Mg5HgS3Te3 [P3m1] was studied in PBEsol, where its volume equals 28.0 Å³ per atom.
TaW [R-3m] was studied in PBEsol, where its density of states N(E) averaged over approximately E_F ± 0.2 eV equals 1.128 states/eV per atom and its Fermi-surface average of v_F equals 4.813 10⁵ m/s.
Within PET-OMat-S (machine-learned potential), SnSi9 [Cm] is found to have a formation energy from the elements of 0.05 eV/atom.
Within PBEsol, BaSrTi2O6 [P4mm] (+1.6% uniaxial strain along [110], other dimensions held) (remark: doubtful) is found to have a harmonic average of the effective mass of holes over crystal directions of 1.173 mₑ.